With r²SCAN+rVV10, we obtain for K₂CuP (space group Cmcm, No. 63) a linear pressure coefficient of E_g of -13.0 meV/GPa, a calculated hydrostatic deformation potential of the gap (dE_g/dlnV) of 0.36 eV, a calculated dE_g^dir/d ln V of 0.89 eV and a bulk modulus −V(∂P/∂V) of 27.4 GPa. Calculations on Y2VO4(PO4) (space group I-4m2) with DFT-r2SCAN yield a linear pressure coefficient of E_g of 13.4 meV/GPa, a calculated hydrostatic deformation potential of the gap (dE_g/dlnV) of -1.86 eV, a calculated dE_g^dir/d ln V of -1.86 eV and a bulk modulus −V(∂P/∂V) of 138 GPa. With r²SCAN+U, we obtain for Ti2VO3(PO4) (space group P1) a linear pressure coefficient of E_g of -7.2 meV/GPa, a calculated hydrostatic deformation potential of the gap (dE_g/dlnV) of 0.93 eV, a calculated dE_g^dir/d ln V of 0.98 eV, a d(log moment)/d(log volume) of 0.10 and a bulk modulus −V(∂P/∂V) of 130 GPa. With DFT-r2SCAN, we obtain for Ag₄InF₇ (space group P1̄, No. 2) a linear pressure coefficient of E_g of -17.0 meV/GPa, a calculated hydrostatic deformation potential of the gap (dE_g/dlnV) of 0.56 eV, a calculated dE_g^dir/d ln V of 0.14 eV and a bulk modulus −V(∂P/∂V) of 33.1 GPa.